Calculated properties

MoSi2 [I4/mmm], (001) cleavage with O occupying interstitial sites on the fracture plane, C11b structure with 2.44 O atoms per nm² (equivalently 1 per 4 2D primitive cells), neutral cell, separation between planes 1.33 Å apart, both cleavage faces terminated by Si by RPBE on rescaled r2SCAN geometries (remark: not checked against measurements) → change in the relaxed work of separation per O atom (its segregation energy from the crystal to the new surface, negative if it embrittles) -4.02 eV, relative change in the relaxed work of separation (from the pure crystal's) -35.5 %, relaxed work of separation (both faces together) 2.80 J/m²